Formula  Symmetry  System  Theory  Remark  Result
pristine cobalt (0001) substrate  -  Ga atom (in ClGa; bonded to Cl, and to 3 Co of the surface) of reacted GaCl3 (split into ClGa (on Co) and 2 × Cl (on Co)), adsorbed at an areal density of 1.19/nm²  r2SCAN on r2SCAN+rVV10 geometries  other products may be lower  Bader charge of Ga (ground state) 0.66 e; Bader charge of Ga (with the core hole, counting its charge) 0.55 e; adsorbate's gain of Bader electrons with the core hole (which overstates the charge transfer) 1.08
wurtzite GaN  P63mc  Ca on Ga's site next to Sn on Ga's site, charge 0  r²SCAN  -  Bader charge of Ga (one atom 4.0 Å from the defect's centre) 1.60 e; Bader charge of Ga (one atom 4.1 Å from the defect's centre) 1.62 e; Bader charge of Ga (mean over 2 atoms 4.2 Å from the defect's centre) 1.61 e; Bader charge of N (one atom 4.5 Å from the defect's centre) -1.62 e; Bader charge of Ga (mean over 2 atoms 4.6 Å from the defect's centre) 1.60 e
a-InGaZnO4 with OH coverage of 6.9 nm⁻²  -  surface Ga atom (bonded to 4 O; 4.7 Å below the adsorbate-free surface's top heavy atom) beside the adsorbed product of the step O-Sn(OMe)3* + H2O → O-Sn(OH)(OMe)2* + MeOH (earlier: Sn(OMe)4 monomer binds at O-H and loses OMe as MeOH), adsorbed at an areal density of 0.86/nm²  r2SCAN on r2SCAN+rVV10 geometries  one small patch, and a learned potential made the glass; the surface is metastable, as it has a lower form; the product may have lower forms  Bader charge of Ga (ground state) 1.92 e; Bader charge of Ga (with the core hole, counting its charge) 2.29 e
additional gallium atom in the amorphous Ru50Ti50 matrix  -  atom relaxed after insertion at the largest voids, unweighted mean over sites  r²SCAN  a learned potential made the glass  Bader charge of Ga (at the easiest hop's saddle) -0.30 e; Bader volume of Ga (at the easiest hop's saddle) 16.0 Å³; magnetic moment of Ga (at the easiest hop's saddle) 0 μB; distance from Ga to its nearest atom (at the easiest hop's saddle) 2.45 Å
Ti2CN  I41/amd  Ga migration by the interstitial mechanism, an ordered alloy  r²SCAN  -  Bader charge of Ga (at the transition state) 0.98 e; magnetic moment of Ga (at the transition state) 0 μB; relaxation volume (at the transition state) 21.9 Å³; shortest Ga-N distance (at the transition state) 1.81 Å; shortest Ga-C distance (at the transition state) 1.85 Å; shortest Ga-Ti distance (at the transition state) 2.13 Å
gallium phosphide  -  V_P–H_i complex, charge +2, atom: Ga with 1 H at 1.63 Å and 3 P at 2.36 Å, 1.6 Å from the defect  r²SCAN  -  Bader charge of Ga (ground state) 0.83 e; change in the Bader charge of Ga (from the perfect crystal) 0.03 e
niobium monocarbide  Fm-3m  Ga_Nb defect  r²SCAN  -  Bader charge of Ga 1.46 e; magnetic moment of Ga 0 μB; relaxation volume -1.2 Å³; shortest Ga-C distance 2.21 Å
clean β-Ga2O3(010) slab  -  surface Ga atom (bonded to H and 3 O; 0.2 Å below the adsorbate-free surface's top heavy atom) beside reacted B2H6 (split into B2H5 (on O) and H (on Ga)), adsorbed at an areal density of 0.73/nm²  r2SCAN on r2SCAN+rVV10 geometries  the surface is metastable, as it has a lower form; other products may be lower  Bader charge of Ga (ground state) 1.61 e; Bader charge of Ga (with the core hole, counting its charge) 1.99 e
germanium  -  Ga_Ge–P_Ge complex, at the measured lattice, charge 0, atom: Ga with 1 P at 2.41 Å and 3 Ge at 2.43 to 2.44 Å, part of the defect  r²SCAN  -  Bader charge of Ga (ground state) 0.46 e